[HISS] Hf-Ir-Co-In compound HfIrCoIn [Imm2, no. 44]: volume per atom = 16 Å^3/atom
[r2SCAN meta-GGA] nickel osmium aluminum boride (NiOsAl₄B₄) [P4/m, no. 83]: volume per atom = 10 Å^3/atom
[SevenNet-l3i5 (machine-learned potential)] Co-Ni compound Co₄Ni₃ [Immm, no. 71]: volume per atom = 11 Å^3/atom
[BEEF-vdW] Ti2NbMn3 [P4/mmm]: volume per atom = 14 Å^3/atom
[MACE-MPA-0 (machine-learned potential)] Sr-Y-In compound SrY₄In₅ [P4/mmm, no. 123]: volume per atom = 28 Å^3/atom
[DFT (PBEsol)] In₅GaAl₂N₂P₆ [Cm, no. 8]: volume per atom = 21 Å^3/atom
[DFT (PBEsol)] Rh-Ag compound RhAg₈ [I4/mmm, no. 139]: volume per atom = 16 Å^3/atom
[r2SCAN meta-GGA] Pt₆S₇O [R32, no. 155]: volume per atom = 19 Å^3/atom
[PET-OMAD-S (machine-learned potential)] TiPt3Cu2 [P2/m]: volume per atom = 14 Å^3/atom
[optB88-vdW] Ca₄AsP₇ [Cm, no. 8]: volume per atom = 21 Å^3/atom
[HSE06 hybrid DFT] tI32-BaGe₃: volume per atom = 24 Å^3/atom
[PET-OMat-S (machine-learned potential)] Zr-Pt-Zn-Al compound Zr₃Pt₃ZnAl₂ [Amm2, no. 38]: volume per atom = 18 Å^3/atom
[PET-OMat-S (machine-learned potential)] Co-Ni-Pd compound Co₄NiPd₃ [P6̄m2, no. 187]: volume per atom = 13 Å^3/atom
[r2SCAN meta-GGA] MgCd4Se2Te3 [R3m]: volume per atom = 32 Å^3/atom
[PET-OMAD-S+D3(BJ) (machine-learned potential)] AgAu₃Al₄S₂Te₆ [P1, no. 1]: volume per atom = 25 Å^3/atom
[MACE-MPA-0 (machine-learned potential)] Ca₂ZnNBi [P2₁/m, no. 11] (remark: doubtful: it relaxed to a cell whose proportions differ from the given one's by over 8%): volume per atom = 23 Å^3/atom